PET-MAD corrected by r2SCAN, by classical dynamics run on Pb2BiF7 (#79), element: F, temperature: 800, vacancies: 0 (remark: from simulated cells that differ widely) finished: log10 of F's tracer diffusion coefficient (or its upper limit) at 800 K in the perfect crystal, in dynamics under a potential corrected by DFT = -6.47 cm²/s, log ionic conductivity of F (or its upper limit) at 800 K in the perfect crystal = -1.19 log₁₀ of S/cm
PET-MAD corrected by r2SCAN, by classical dynamics run on Tl2Sr3Pb2F12 (#12), element: F, temperature: 800, vacancies: 0 finished: log10 of F's tracer diffusion coefficient (or its upper limit) at 800 K in the perfect crystal, in dynamics under a potential corrected by DFT = -5.51 cm²/s, log ionic conductivity of F (or its upper limit) at 800 K in the perfect crystal = -0.45 log₁₀ of S/cm